First-principles data

At the LAK on r²SCAN geometries level, an O atom (neighbours In at 2.06 Å (which has 4 O), In at 2.09 Å (6 O), Zn at 2.14 Å (5 O); 3.47 Å from the defect) at an O vacancy with one H 3.0 Å away (charge 0; as H on metal; the missing O was bonded to 1 In, 1 Ga and 1 Zn; the metals nearest to the vacant site are Zn at 1.7 Å, In at 2.1 Å, Ga at 2.5 Å, Zn at 3.2 Å and Zn at 3.5 Å) in a-InGaZnO$_4$ (cooling rate 270 K/ps) (remark: not checked against measurements; a learned potential made the glass; this form is never the stable one in HSE06) shows a ¹⁷O a$_{iso}$ of -69.0 MHz, a smallest-magnitude principal value of the ¹⁷O hyperfine tensor of -48.0 MHz, an oxygen-17 principal hyperfine parameter A of intermediate magnitude of -49.0 MHz and an oxygen-17 principal hyperfine parameter A of largest magnitude of -110 MHz.